RPBE ΔSCF on r2SCAN+rVV10 geometries gives a Cl atom (in Cl3Si; bonded to Si) of reacted SiCl4 (split into Cl3Si (on Si and Ti) and Cl (on Ti)) on pristine C54 TiSi2(001) (adsorption density 0.64 nm⁻²) (remark: its lab check passed, but had no case like this; the thin slab distorts; the surface is metastable, as it has a lower form; other products may be lower) a Cl 2p3/2 BE (vs. EF, one-point calibration to experiment) of 199.96 eV.

PBEsol ΔSCF on r2SCAN+rVV10 geometries gives a Cl atom (bonded to 3 Rh of the surface) of reacted AlCl3 (split into AlCl2 (on Rh) and Cl (on Rh)) on Rh(111) (clean surface) (adsorption density 1.01 nm⁻²) (remark: its lab check passed, but had no case like this; other products may be lower) a Cl 2p3/2 BE (vs. EF, one-point calibration to experiment) of 198.87 eV.

r2SCAN ΔSCF on r2SCAN+rVV10 geometries gives a Cl atom (bonded to 2 Zn of the surface) of reacted HCl (split into Cl (on Zn) and H (on O)) on bare amorphous InGaZnO4 (coverage 0.86 per nm²) (remark: its lab check passed, but had no case like this; one small patch, and a learned potential made the glass; other products may be lower) a Cl 2p3/2 binding energy (referenced to the vacuum level of the adsorbate-free surface, calibrated to one measured line) of 204.56 eV.

HSE06 ΔSCF on r2SCAN+rVV10 geometries predicts that a Cl atom (in Cl4W; bonded to W; one of 4 alike) of the adsorbed product of the step N-H* + WCl5 → N-WCl4* + HCl on β-Si3N4(0001) (6.0 NH2/nm², 6.0 NH/nm²) (adsorption density 0.67 nm⁻²) (remark: its lab check passed, but had no case like this; the product may have lower forms) has a Cl 2p3/2 binding energy (referenced to the vacuum level of the adsorbate-free surface, calibrated to one measured line) of 202.00 eV.

r2SCAN ΔSCF on r2SCAN+rVV10 geometries gives a Cl atom (bonded to Si of the surface) of reacted HfCl4 (split into Cl3Hf (on O) and Cl (on Si)) on SiO2 (amorphous, dried, strained and exposed Si, free OH: 1.4/nm²) (adsorption density 0.69 nm⁻²) (remark: its lab check passed, but had no case like this; one small patch, and a learned potential made the glass; the surface is metastable, as it has a lower form; other products may be lower) a Cl 2p3/2 binding energy (referenced to the vacuum level of the adsorbate-free surface, calibrated to one measured line) of 206.00 eV.

HSE06 ΔSCF on r2SCAN+rVV10 geometries gives a Cl atom (in ClMoO2; bonded to Mo) of the adsorbed product of the step MoO2Cl2 → MoO2Cl* + Cl* on bare (-111) surface of monoclinic ZrO2 (adsorption density 0.75 nm⁻²) (remark: its lab check passed, but had no case like this; the product may have lower forms) a Cl 2p3/2 binding energy (referenced to the vacuum level of the adsorbate-free surface, calibrated to one measured line) of 204.78 eV.

r2SCAN ΔSCF on r2SCAN+rVV10 geometries gives a Cl atom (in Cl3Ti; bonded to Ti, and to Hf of the surface) of reacted TiCl4 (split into Cl3Ti (on Hf and O) and Cl (on Hf)) on bare (001) surface of monoclinic HfO2 (adsorption density 0.95 nm⁻²) (remark: its lab check passed, but had no case like this; the surface is metastable, as it has a lower form; other products may be lower) a Cl 2p3/2 binding energy (referenced to the vacuum level of the adsorbate-free surface, calibrated to one measured line) of 204.55 eV.

r2SCAN ΔSCF on r2SCAN+rVV10 geometries predicts that a Cl atom (in ClMoO2; bonded to Mo) of the adsorbed product of the step O-H* + MoO2Cl2 → O-MoO2Cl* + HCl on hydroxylated bixbyite Y2O3(111), with 3.1 bridging OH per nm² (coverage 0.52 per nm²) (remark: its lab check passed, but had no case like this; the product may have lower forms; less sure, as electrons probably drifted into a level that the hole pulls down) has a Cl 2p3/2 binding energy (referenced to the vacuum level of the adsorbate-free surface, calibrated to one measured line) of 204.57 eV.